According to r2SCAN meta-GGA, AgPt₄La₂Sb₃ (space group P4̄m2, #115) has an imaginary dielectric function ε2 (interband only) at 3 eV of 12 and an imaginary dielectric function ε2 (interband only) at 5 eV of 7.4.
At the r2SCAN meta-GGA level, Zn₅HfY₄ (space group P4/mmm, #123) shows an imaginary dielectric function ε2 (interband only) at 3 eV of 13 and an imaginary dielectric function ε2 (interband only) at 5 eV of 5.3.